DFT results

## Si(100)-(2×1), with one OH and one H on each dimer, and every OH on the same side of the row, O atom (in C2H4O; bonded to C, and to Si of the surface) of reacted MeCHO (inserted into a surface Si-Si bond), coverage 0.85 per nm²
HSE06 ΔSCF on r2SCAN+rVV10 geometries results
remark: other products may be lower
core-level O 1s binding energy (from the vacuum level of the adsorbate-free surface, calibrated to one measured line): 536.08 eV

## an O vacancy near the interface of amorphous HfO2 on amorphous Al2O3, 1.7 Å into the amorphous HfO2 from interface 2, at a site bonded to 1 Al + 2 Hf
hybrid DFT (HSE06) results
remark: one site in one model
net spin moment (charge state +2): 0.00 μB
shortest distance across the vacancy, Al-Hf (charge state +2): 3.34 Å

## amorphous Ga2O3, Ga atom (bonded to 4 O; 3.46 Å from the defect) at an O vacancy holding two H (charge 0; as two H on metals; the missing O was bonded to 3 Ga; nearest metals Ga at 1.8 Å, Ga at 1.8 Å, Ga at 2.5 Å, Ga at 3.1 Å and Ga at 3.5 Å)
DFT (r2SCAN) results
remark: not checked against measurements; a learned potential made the glass; with the core hole its sign may differ
initial-state Ga 1s binding-energy shift (relative to its element's mean in the defect-free film): 0.46 eV
initial-state Ga 1s binding-energy shift (relative to the same atom without the defect): 0.15 eV

## bare W(110) versus amorphous Si3N4 with 4.3 NH2 and 4.3 NH per nm², initial uptake of MoCl5 after the inhibitor (dimethylamino)trimethylsilane (100 Pa; a layer with a one-molecule gap in each cell wherever it stays), precursor at 10 Pa
transition-state theory on rev-vdW-DF2//r2SCAN+rVV10 (no better than guessing on published processes) results
remark: this method missed its lab check on sticking probabilities; first steps on ideal surfaces, not a film's selectivity; one patch of a glass that a learned potential made; the limits are for a further step that takes 1 s or no time; the slab has a lower form; this approach missed its lab check on selectivity; uptake on Si3N4 may be too high; uptake on W(110) may be too high
lower limit of log10 of the uptake rate on W(110) over that on Si3N4 (550 °C): 0.4
upper limit of log10 of the uptake rate on W(110) over that on Si3N4 (550 °C): 1.4

## HNMe2 adsorbed on bare cubic TaN(100), distorted, coverage 0.65 per nm², intact
vdW-DF2 results
remark: the same calculation in r2SCAN+rVV10 missed its lab check; the thin slab distorts; the surface is metastable, as it has a lower form
adsorption energy (negative if bound): -1.28 eV

## aluminium nitride, silver dopant on an aluminum site (Ag_Al), most stable geometry for each charge state
hybrid DFT (HSE06) results
remark: not checked against measurements
change in formation energy at a hydrostatic volume change of -1.5% (charge -2, Fermi level at the valence band top): 222 meV
change in formation energy at a hydrostatic volume change of +1.5% (charge -2, Fermi level at the valence band top): -222 meV
change in formation energy at -2% biaxial strain in the (001) plane (charge -2, Fermi level at the valence band top): 773 meV
change in formation energy at +2% biaxial strain in the (001) plane (charge -2, Fermi level at the valence band top): -860 meV
change in formation energy at -1% strain under uniaxial stress along [100] in the most favourable orientation (charge -2, Fermi level at the valence band top): 149 meV
change in formation energy at +1% strain under uniaxial stress along [100] in the most favourable orientation (charge -2, Fermi level at the valence band top): -156 meV

## corundum (aluminum(III) oxide), tin dopant on an aluminum site (Sn_Al), defects of charge -1 at 1×10²⁰ cm⁻³, no scattering by free electrons or holes, mean over crystal directions
HSE06 (partly with r2SCAN force constants) + T-matrix and Boltzmann transport results
remark: the same calculation in r2SCAN missed its lab check on dopants that give free carriers; may not be converged in the phonon mesh
lattice thermal conductivity at 300 K (with only the defect's mass change): 28.8 W/(m K)

## single Al adatom at a B-type step on Al(111) with Si in every other edge site
DFT-PBEsol results
remark: the same calculation in r2SCAN+rVV10 missed its lab check on barriers; the added element's arrangement is assumed
hopping barrier on the upper terrace: 0.104 eV
hopping barrier along the step's foot: 0.386 eV
barrier for descending the step by a hop, from its upper edge: 0.02 eV
Ehrlich-Schwoebel barrier by a hop (descent saddle less terrace saddle): -0.188 eV
barrier for descending the step by exchange, from its upper edge: 0.049 eV
Ehrlich-Schwoebel barrier by exchange (descent saddle less terrace saddle): -0.158 eV

## polar orthorhombic (Pca21) Hf0.5Zr0.5O2 with Mn on 9.38% of the cation sites and compensating vacancies on 4.69% of the O sites, stress-free, one quasi-random Zr15Hf14Mn3O61 cell
DFT (LDA) results
remark: not checked against measurements
calculated band gap (counting any defect levels): 0.45 eV

## gaseous Hf(CH2SiMe3)Cl3, name: trichloro(trimethylsilylmethyl)hafnium
ωB97X-D3(BJ) results
Hirshfeld charge on the Hf atom: 0.67 e
Hirshfeld charge on the trimethylsilylmethyl ligand: -0.12 e
Hirshfeld charge on each Cl atom: -0.18 e

## O-substituted wurtzite Al₀.₆₇Sc₀.₃₃N (anion-site fraction 6.25%) with compensating cation vacancies (cation-site fraction 2.08%), zero stress, one Al₃₁Sc₁₆N₄₅O₃ special quasirandom structure (SQS)
hybrid DFT (HSE06) results
longitudinal sound speed along c at open circuit: 8.73 km/s

## free pair of neutral niobium and molybdenum atoms, most stable electronic state found, E = 0 for the dissociated atoms
scalar-relativistic Hartree-Fock results
remark: not checked against measurements
interaction energy (0.7 Å apart): 849.4 eV
interaction energy (0.8 Å apart): 517.1 eV
interaction energy (0.9 Å apart): 310.5 eV
interaction energy (1 Å apart): 186.1 eV
interaction energy (1.1 Å apart): 112.4 eV
interaction energy (1.2 Å apart): 68.27 eV

## gas-phase ligand exchange Pt(CH3)2(cod) + Si2H6 → PtH(CH3)(cod) + CH3SiH2SiH3, cod: 1,5-cyclooctadiene
PW6B95-D3(BJ)//ωB97X-D3(BJ) results
remark: not checked against measurements; part of the path wasn't followed, so the barrier may be higher
transition-state enthalpy at 298 K (relative to the separated reactants, singlet path, step 2 of 2): 48.7 kJ/mol

## the reaction SiClF2* → SiF2* + Cl* on Si-terminated NiSi2(111)
rev-vdW-DF2 results
Si-Cl distance in the transition state (breaking bond): 2.32 Å
magnitude of the transition state's imaginary frequency (rigid slab): 66 cm-1
net Bader charge on the adsorbate in the transition state: -0.27 e
zero-point correction to the forward barrier: -0.02 eV

## silanol-terminated SiO₂ (α-cristobalite, (101) face) with 4.9 single ≡Si–OH sites per nm², C atom (in C6H17HfN2; bonded to 2 H, N and C; one of 2 alike) of the adsorbed product of the step O-Hf(NEtMe)3* + H2 → O-HfH(NEtMe)2* + HNEtMe (earlier: Hf(NEtMe)4 binds at O-H and loses NEtMe as HNEtMe), 0.61 nm⁻² coverage
PBEsol ΔSCF on r2SCAN+rVV10 geometries results
remark: its lab check passed, but had no case like this; the product may have lower forms
core-level C 1s binding energy (from the vacuum level of the adsorbate-free surface, calibrated to one measured line): 290.61 eV

## pristine Ru(0001), reaction Ru(tmm)(CO)3 → C7H5O3Ru* + H* (by C-H scission; Ru(tmm)(CO)3 = tricarbonyl(trimethylenemethane)ruthenium) at a full inhibitor layer of 3-hexyne (bound by hexyne → C6H9* + ½ H2; 3.2 per nm²), less one molecule per cell,, 1.57 nm² supercell
r2SCAN+rVV10 results
Bader charge of the reacting Ru atom at the transition state: 0.10 e
Bader charge of the reacting C atom at the transition state: -0.34 e
Bader charge of the reacting H atom at the transition state: -0.04 e

## cubic ruthenium monoaluminide (space group Pm3̄m, #221), molybdenum dopant on a ruthenium site (Mo_Ru)
RPBE + defect scattering theory results
remark: not checked against measurements
residual resistivity in the dilute limit: 6.11 μΩ cm per at.%

## surface reaction SiH₄(ad) → SiH₃(ad) + H(ad) on the Si termination of tetragonal MoSi₂(112) in the presence of preadsorbed Si (16.9 atoms per nm²), surface cell area 1.24 nm²
harmonic transition-state theory on RPBE//rev-vdW-DF2 results
remark: the surface itself rearranges; the layer rearranges into a lower form than its reference; the layer has a lower arrangement that the search missed; counts from the reactant's rearranged layer
log10 of the backward rate constant in s⁻¹ (300 °C, per site at unit coverages): -3.5

## free pair of neutral neon and gallium atoms, lowest electronic state identified
scalar-relativistic r2SCAN results
highest occupied orbital energy (0.45 Å apart): -3.58 eV
highest occupied orbital energy (0.5 Å apart): -4.10 eV
highest occupied orbital energy (0.6 Å apart): -4.02 eV
highest occupied orbital energy (0.7 Å apart): -3.49 eV
highest occupied orbital energy (0.8 Å apart): -3.67 eV
highest occupied orbital energy (0.9 Å apart): -3.14 eV

## Si–H scission in Si native oxide by NH₃(aq) (cluster model: Si(OSiH₃)₃-H), with 3 extra explicit water molecules and 1 M etchant, via an associative route
LC-ωPBE-D3(BJ)/SMD//B3LYP-D4 results
remark: this method missed its lab check
Gibbs energy barrier at 25 °C (largest rise from the reactants or any minimum reached first): 128.8 kJ/mol
log10 of the Eyring rate per bond in s⁻¹ (25 °C, 1 mol/L of etchant): -9.8

## Si₀.₅Ge₀.₅(100)-(2×1) with the dangling bond of every dimer atom saturated by one H, C atom (in C5H13AlO; bonded to H, O and 2 C) of reacted AlMe2(OiPr) (inserted into a surface Ge-Si bond), 0.82 nm⁻² coverage
r2SCAN ΔSCF on r2SCAN+rVV10 geometries results
remark: not checked against measurements; one random arrangement of the alloy; other products may be lower
initial-state part of the C 1s shift (relative to C bonded to H, O and 2 C in gaseous AlMe2(OiPr)): 1.56 eV

## CHCHCHC(ads) → CHCHC(ads) + CH(ads) on Al-terminated theta-CuAl₂(001)
optB88-vdW//rev-vdW-DF2 results
remark: the same calculation in rev-vdW-DF2 missed its lab check
activation barrier from the adsorbed reactant: 1.12 eV

## SrCu2Si2 (space group I4/mmm)
r2SCAN+SOC + Boltzmann transport results
remark: the same calculation in r2SCAN missed its lab check
phonon-limited resistivity at 295 K (along a): 11.6 μΩ cm
phonon-limited resistivity at 295 K (along c): 7.68 μΩ cm
phonon-limited resistivity at 295 K (averaged over directions): 9.93 μΩ cm

## Si-terminated bare CoSi₂(111) surface (outermost trilayer Si-Co-Si), surface Co atom (bonded to 7 Si, and to Si of the adsorbate; 0.6 Å below the adsorbate-free surface's top heavy atom) beside intact adsorbed Si(OEt)4, 0.91 nm⁻² coverage
r2SCAN ΔSCF on r2SCAN+rVV10 geometries results
remark: its lab check passed, but had no case like this
core-level Co 2p3/2 binding-energy shift (relative to the substrate's own line): 0.33 eV
initial-state part of the Co 2p3/2 shift (relative to the substrate's own line): 0.28 eV
final-state (screening) part of the Co 2p3/2 shift (relative to the substrate's own line): 0.05 eV

## (La, Nb)-codoped t-ZrO₂ (P42/nmc) with dopants on 6.25% and 6.25% of cation sites, respectively, zero stress, one Zr₂₈La₂Nb₂O₆₄ special quasirandom structure (SQS)
r2SCAN+rVV10 results
remark: this method missed its lab check
energy relative to the polar Pca21 phase: 1.3 meV per formula unit

## OH-terminated amorphous Ta₂O₅ (4.7 OH nm⁻²), tricarbonyl(trimethylenemethane)ruthenium adsorbed on a full inhibitor layer of aniline (bound by aniline + OH* → C6H6N* + H2O; 3.9 per nm²), 1.27 nm² supercell
r2SCAN+rVV10 results
remark: not checked against measurements; one patch of a glass that a learned potential made; the slab has a lower form
molecular adsorption energy (negative if bound): -0.57 eV

## polar Pca2₁ phase of ZrO₂ with 3.12 cat.% Co and compensating vacancies on 1.56% of O sites, no applied stress, one quasirandom Zr₃₁CoO₆₃ supercell, lowest-energy route found for polarity inversion of 32 f.u., path unconstrained
DFT-PBEsol results
remark: not checked against measurements
switching barrier: 28.6 meV per formula unit

## gaseous AlCl2(NEtMe), name: dichloro(ethylmethylamido)aluminium
binary-encounter-Bethe (BEB) theory on Hartree-Fock orbitals with an ωB97M-V threshold results
remark: not checked against measurements
peak total electron-impact ionization cross section: 18.6 Å²
electron energy at the peak of the ionization cross section: 73 eV

## CH₃CH₂OH on Cu(111)
r2SCAN+rVV10//rev-vdW-DF2 results
remark: the same calculation in rev-vdW-DF2 missed its lab check
adsorption energy (negative if bound): -0.66 eV
formation energy (against CH4(g), H2O(g) and H2(g)): 1.18 eV

## hexagonal titanium diboride (space group P6/mmm, #191), nickel dopant on a boron site (Ni_B)
RPBE on r2SCAN geometries results
remark: not checked against measurements; may not be converged with the cell's size
solution energy (against bulk Ni and bulk B): 2.96 eV

## Al2O3 on As-terminated GaAs(001), Al atom (bonded to 5 O at 1.86 to 1.94 Å and 1 As at 2.79 Å; 1.8 Å into the amorphous Al2O3 from the interface) in a stack
HSE06 ΔSCF results
remark: atoms' shifts narrowly missed their lab check; one small model of the interface; the frozen core made Al's shifts 12% off in test molecules
core-level Al 2p binding-energy shift (relative to the mean line inside the amorphous Al2O3): -0.80 eV

## polar orthorhombic (Pca21) ZrO2 with Sr on 3.12% of the cation sites and compensating vacancies on 1.56% of the O sites, clamped to the polar phase's (001) plane at 0% biaxial strain, in its own lowest orientation, one quasi-random Zr31SrO63 cell
r2SCAN+rVV10 results
effective coordination number of Sr: 6.3
mean bond length of Sr: 2.443 Å
effective coordination number of Zr: 6.6
mean bond length of Zr: 2.143 Å
effective coordination number of O: 3.3
mean bond length of O: 2.144 Å